When ZrIr (Cmcm) is calculated with DFT-r2SCAN, the one-dimensional rms displacement of Zr atoms at 298 K is 0.067 Å and the one-dimensional rms displacement of Ir atoms at 298 K is 0.072 Å.
We ran DFT-r2SCAN on YCu2O4 (I4_1/a) and found that its one-dimensional rms displacement of Y atoms at 298 K is 0.064 Å, its one-dimensional rms displacement of Cu atoms at 298 K is 0.065 Å and its one-dimensional rms displacement of O atoms at 298 K is 0.074 Å.
We ran DFT-r2SCAN on ScAuGe (F-43m) and found that its one-dimensional rms displacement of Sc atoms at 298 K is 0.082 Å, its one-dimensional rms displacement of Au atoms at 298 K is 0.082 Å and its one-dimensional rms displacement of Ge atoms at 298 K is 0.079 Å.
When Ba2NBr (R-3m) is calculated with r2SCAN+rVV10, the one-dimensional rms displacement of Ba atoms at 298 K is 0.109 Å, the one-dimensional rms displacement of N atoms at 298 K is 0.142 Å and the one-dimensional rms displacement of Br atoms at 298 K is 0.127 Å.
When Cs2NaYSb2 (Ibam) is calculated with r2SCAN+rVV10, the one-dimensional rms displacement of Cs atoms at 298 K is 0.174 Å, the one-dimensional rms displacement of Na atoms at 298 K is 0.161 Å, the one-dimensional rms displacement of Y atoms at 298 K is 0.120 Å and the one-dimensional rms displacement of Sb atoms at 298 K is 0.132 Å.
We ran DFT-r2SCAN on Ca3ZnON2 (P4/mmm) and found that its one-dimensional rms displacement of Ca atoms at 298 K is 0.077 Å, its one-dimensional rms displacement of Zn atoms at 298 K is 0.084 Å, its one-dimensional rms displacement of O atoms at 298 K is 0.087 Å and its one-dimensional rms displacement of N atoms at 298 K is 0.082 Å.
We ran DFT-r2SCAN on LaFe2P2 (I4/mmm) and found that its one-dimensional rms displacement of La atoms at 298 K is 0.080 Å, its one-dimensional rms displacement of Fe atoms at 298 K is 0.078 Å and its one-dimensional rms displacement of P atoms at 298 K is 0.081 Å.
When BaLa2Ta2N6 (I4/mmm) is calculated with DFT-r2SCAN, the one-dimensional rms displacement of Ba atoms at 298 K is 0.076 Å, the one-dimensional rms displacement of La atoms at 298 K is 0.071 Å, the one-dimensional rms displacement of Ta atoms at 298 K is 0.059 Å and the one-dimensional rms displacement of N atoms at 298 K is 0.107 Å.
When MgCdS2 (R-3m) is calculated with DFT-r2SCAN, the one-dimensional rms displacement of Mg atoms at 298 K is 0.101 Å, the one-dimensional rms displacement of Cd atoms at 298 K is 0.099 Å and the one-dimensional rms displacement of S atoms at 298 K is 0.091 Å.
When MgZnNiTi3O9 (P3) is calculated with r2SCAN+U, the one-dimensional rms displacement of Mg atoms at 298 K is 0.072 Å, the one-dimensional rms displacement of Zn atoms at 298 K is 0.077 Å, the one-dimensional rms displacement of Ni atoms at 298 K is 0.065 Å, the one-dimensional rms displacement of Ti atoms at 298 K is 0.062 Å and the one-dimensional rms displacement of O atoms at 298 K is 0.071 Å.
We ran r2SCAN+rVV10 on As (Cmce) and found that its one-dimensional rms displacement of As atoms at 298 K is 0.117 Å.
When Au3SnP7 (P21/m) is calculated with DFT-r2SCAN, the one-dimensional rms displacement of Au atoms at 298 K is 0.100 Å, the one-dimensional rms displacement of Sn atoms at 298 K is 0.084 Å and the one-dimensional rms displacement of P atoms at 298 K is 0.078 Å.